Calculated properties

- CsRbHgTe in F-43m, neutral Cs-on-Rb antisite, 32-atom cell, from the pure elements: SCAN+rVV10 formation energy -0.09 eV